At the r2SCAN level, LiGeTaO5 (space group P21/c, No. 14) shows a magnetic moment of 0.0 μB per atom. At the r2SCAN level, Cd2Pt2O7 (space group Fd-3m, No. 227) shows a magnetic moment of 0.0 μB per atom. At the r2SCAN level, Zn2Be3Si5N10 (space group Pc, No. 7) shows a magnetic moment of 0.0 μB per atom. According to r2SCAN, Fe3Co2Al3 (space group R3m, No. 160) has a magnetic moment of 0.0 μB per atom. At the r2SCAN level, SrPtO3 (space group Cmcm, No. 63) shows a magnetic moment of 0.0 μB per atom. At the r2SCAN level, AlIrF6 (space group P21/c, No. 14) shows a magnetic moment of 0.0 μB per atom. According to r2SCAN, Pb5Ga6O14 (space group Cmc21, No. 36) has a magnetic moment of 0.0 μB per atom. At the r2SCAN level, GaSb3O6 (space group P-1, No. 2) shows a magnetic moment of 0.0 μB per atom. At the r2SCAN level, PbZr2O6 (space group P21/c, No. 14) shows a magnetic moment of 0.0 μB per atom. At the r2SCAN level, Nd8SiO4(AsO4)7 (space group I222, No. 23) (remark: 4f moments left out; the magnetic order is undecided) shows a magnetic moment of 0.0 μB per atom. At the r2SCAN level, Ti2Mo7CuGe5C6 (space group P31m, No. 157) shows a magnetic moment of 0.0 μB per atom. According to rev-vdW-DF2, CaC2-type YC2 has a magnetic moment of 0.0 μB per atom. According to r2SCAN, BaSc4Zr2GeC4 (space group P21/m, No. 11) (remark: the magnetic order is undecided) has a magnetic moment of 0.1 μB per atom. According to r²SCAN+rVV10, Ba2MgIn2Se6 (space group C2/m, No. 12) has a magnetic moment of 0.0 μB per atom. According to r2SCAN, Zr2NiSi4SbTe (space group I4mm, No. 107) has a magnetic moment of 0.0 μB per atom. At the r²SCAN+rVV10 level, Sc2Se2S (space group R-3m) shows a magnetic moment of 0.0 μB per atom.